{"formula": "AlCeNi4", "sg": "Cmmm", "xc": "DFT (PBE)", "volume [Å³/atom]": 14.4}